{"compound": "gas-phase reaction PdCl2(PMe3)2 → PdCl(PMe3)2 + Cl", "method": "PBE0-D3(BJ)", "initial-state Pd-Cl bond length for the ligand that is lost [Å]": 2.303, "total Mayer-Wiberg bond order to the leaving ligand": 0.45, "relaxed force constant of the breaking bond [N/m]": 172, "Σq_Bader over the atoms of the leaving ligand, reactant state [e]": -0.57, "D_e (frozen fragment geometries) [kJ/mol]": 391}
{"compound": "gas-phase reaction PdCl2(tmeda) → PdCl(tmeda) + Cl", "system": "tmeda: tetramethylethylenediamine", "method": "PBE0-D3(BJ)", "initial-state Pd-Cl bond length for the ligand that is lost [Å]": 2.268, "total Mayer-Wiberg bond order to the leaving ligand": 0.55, "relaxed force constant of the breaking bond [N/m]": 186, "Σq_Bader over the atoms of the leaving ligand, reactant state [e]": -0.54, "D_e (frozen fragment geometries) [kJ/mol]": 356}